Computed values

- Al [Fm-3m], jump of one solute W atom into a neighboring Al vacancy, 2.83 Å jump with fractional vector 0, 0.5, 0.5: r²SCAN (remark: not checked against measurements) saddle-point energy relative to the initial state 2.33 eV